{"compound": "pristine RuAl(110)", "system": "Cl atom (bonded to 2 Al and 2 Ru of the surface) of reacted PCl3 (split into P (on Al and Ru) and 3 × Cl (on Al and Ru)), adsorbed at an areal density of 1.00/nm²", "method": "r2SCAN ΔSCF on r2SCAN+rVV10 geometries", "remark": "its lab check passed, but had no case like this; other products may be lower", "binding energy Eb of the chlorine 2p3/2 level with respect to the Fermi energy after calibration to one experimental line [eV]": 198.95}
{"compound": "COH(a) → CO(a) + H(a) on the Ir(211) facet", "method": "rev-vdW-DF2", "O-H bond length in the transition state (breaking bond) [Å]": 1.22, "rigid-slab imaginary frequency at the first-order saddle point, given as a positive number [cm^-1]": 1352, "q_Bader(ads) at the TS [e]": -0.16, "zero-point energy correction to the forward activation energy [eV]": -0.20}